Calculated properties

HSE06 (partly with r2SCAN force constants) + T-matrix and Boltzmann transport predicts that Y on Si's site in 3C-SiC (F-43m) (neutral, 1 unpaired electron, 1e20 defects/cm³, 300 K, relaxation-time approximation) (remark: the same calculation in r2SCAN missed its lab check; leaves out scattering by the defect's spin or reorientation; may not be converged in the phonon mesh; from a small supercell, whose images affect the defect strongly) has a phonon frequency at 50% thermal conductivity accumulation of 2.6 THz and a phonon mean free path at 50% cumulative thermal conductivity of 550 nm.